4H-carborundum [P6₃mc], Fe_{Si} center, 4H polytype, charge -2, spin 2, on the hexagonal site of Si, about Cs symmetry, nucleus: Si with 4 C at 1.81 to 1.91 Å, 3.08 Å from the atom with the most spin / r2SCAN on HSE06 geometries (remark: sensitive to the k-mesh; the isotropic part lacks core polarization) / isotropic hyperfine interaction with the ²⁹Si nucleus: -5.71 MHz / ²⁹Si anisotropic hyperfine parameter b (with A∥ = a + 2b): -0.57 MHz
vitreous SiO₂, one Cl2 molecule / transition-state theory on rev-vdW-DF2 on r2SCAN+rVV10 geometries (remark: not checked against measurements; a learned potential made the glass; may hold only below about 10^2 Pa; uncertain by an order of magnitude or more; a real film may be far more permeable) / decadic logarithm of the gas permeability coefficient in mol/(m s Pa), low-concentration limit, 25 °C, median of 5 model cells: -40.4
gaseous Co(CH3)(CO)2 / PBE0-D3(BJ)//ωB97X-D3(BJ) (remark: the singlet is spin-contaminated, so the true gap may be twice this) / singlet–triplet gap (E_S − E_T): 42.2 kJ/mol
Si(111), with one H on each top Si atom, etch step H2O2(g) → H2O (near the surface, with no covalent bond to it) + O (on its neighbour Si and the site's own Si), with the surface's Si-Si (the named bond) parted (the first reaction of H2O2 near the Si-Si back bond of (*Si)3SiH), 1.15 nm² cell / r2SCAN+rVV10 (remark: a structure isn't fully relaxed) / ΔE_ZPE for the barrier measured from the adsorbed state: -0.05 eV / zero-point energy correction to the transition-state energy, relative to the separated reactants: -0.02 eV
(10-14) twin boundary in corundum Al2O3 / r2SCAN meta-GGA (remark: from thin grains and few k-points, so it can be tenths of an eV off; the two grains' band edges are offset, which narrows the gap) / energy of the highest occupied state relative to the bulk valence-band top: 0.12 eV / lowest unoccupied level relative to the bulk conduction band minimum: -0.76 eV
dissociative electron attachment to gas-phase OsOF yielding OsO⁻ + F / r2SCAN-D4//ωB97X-D3(BJ) (remark: not checked against measurements) / minimum energy thermochemically required for the reaction at 0 K: 3.10 eV
CoSi₂(111) without adsorbates, its outer trilayer consisting of one Co plane between two Si planes, C atom (bonded to 2 H, C and Al, and to Co of the surface) of intact adsorbed AlEt3, adsorbed at an areal density of 0.91/nm² / RPBE ΔSCF on r2SCAN+rVV10 geometries (remark: not checked against measurements; at best metastable, as a reacted form is lower) / core-level C 1s binding-energy shift (relative to C bonded to 2 H, C and Al in gaseous AlEt3, after adding the adsorbate-free surface's work function): -0.27 eV
reduced-density amorphous InGaZnO₄ (ρ = 4.75 g cm⁻³), Ga atom (bonded to 4 O; 3.08 Å from the defect) at an O vacancy (charge +2; the missing O was bonded to 2 In, 1 Ga and 1 Zn; nearest metals Ga at 2.1 Å, In at 2.2 Å, In at 2.7 Å, Zn at 2.9 Å and Ga at 3.1 Å) / r2SCAN meta-GGA (remark: not checked against measurements; a learned potential made the glass; includes a lasting rearrangement of the glass; without the cell's charged background, about 0.2 eV higher per unit of positive charge; with the core hole its sign may differ) / Ga 1s binding energy shift without final-state effects, relative to the Ga average in the defect-free film: 0.02 eV / defect-induced initial-state shift in the Ga 1s binding energy of the same atom: 0.46 eV
the product complex of the gas-phase ligand exchange Ga(CH3)3 + Al(C2H5)3 → Ga(C2H5)(CH3)2 + Al(C2H5)2(CH3), singlet / ωB97X-D3(BJ) / length of the Ga–C bond that is cleaved in the reaction: 2.18 angstrom / MBO of the Ga–C bond that breaks in the reaction: 0.55 / length of the Al–C bond that is cleaved in the reaction: 3.65 angstrom / MBO of the Al–C bond that breaks in the reaction: 0.00 / distance between the Ga and C atoms that become bonded in the reaction: 1.98 angstrom / Mayer bond order of the Ga–C bond formed in the reaction: 1.06
the gas-phase reaction NbF4I → NbF4 + I / a collision-limit estimate on PBE0-D3(BJ) (remark: not checked against measurements) / log10 of the upper-bound first-order rate constant (s⁻¹) in the high-pressure limit at 200 °C: -5.9 / log10 of the upper-bound first-order rate constant (s⁻¹) in the high-pressure limit at 300 °C: -2.0 / log10 of the upper-bound first-order rate constant (s⁻¹) in the high-pressure limit at 400 °C: 0.8
gaseous NiCl2(SMe2) / PBE0-D3(BJ) / distance from the central Ni to the ligand Cl atom: 2.123 angstrom / distance from the central Ni to the ligand S atom: 2.313 angstrom / IAO net atomic charge on the central nickel atom: 1.08 e / net Bader charge on the Ni center: 1.01 e
zinc blende GaN with Zn on 6.25% of the cation sites and compensating vacancies on 2.08% of the N sites, stress-free, one quasi-random Ga45Zn3N47 cell / r2SCAN+rVV10 (remark: not checked against measurements) / a-axis lattice constant: 4.504 angstrom
loss of one O atom from adsorbed CO₂ to the Ru(10-11) surface, leaving CO* and O* / RPBE//rev-vdW-DF2 (remark: the reactant is unbound in this method, so this means little) / intrinsic activation energy of the surface step, from the adsorbed reactant: 0.11 eV
dipolar dissociation (DD) channel e⁻ + GaH₂I → H⁻ + [GaHI]⁺ + e⁻ (gas phase) / r2SCAN-D4//ωB97X-D3(BJ) (remark: not checked against measurements) / minimum energy thermochemically required for the reaction at 0 K: 9.76 eV
copper [Fm-3m], sheared along [11-2] on the (111) plane with hydrostatic pressure held at 8 GPa, remaining stresses relaxed, stress and strain referenced to the hydrostatically compressed crystal / RPBE (remark: not checked against measurements) / ideal shear strength (first maximum of the true stress): 2.31 GPa / shear strain (engineering) at peak stress: 14 %
adsorbate-free W (110) facet, C atom (bonded to 3 H and S) of intact adsorbed MeSH, adsorbed at an areal density of 0.88/nm² / r2SCAN ΔSCF on r2SCAN+rVV10 geometries (remark: not checked against measurements; at best metastable, as a reacted form is lower) / core-level C 1s binding-energy shift (relative to C bonded to 3 H and S in gaseous MeSH, after adding the adsorbate-free surface's work function): -1.67 eV / initial-state part of the C 1s shift (relative to C bonded to 3 H and S in gaseous MeSH, after adding the adsorbate-free surface's work function): 1.36 eV / final-state (screening) part of the C 1s shift (relative to C bonded to 3 H and S in gaseous MeSH, after adding the adsorbate-free surface's work function): -3.03 eV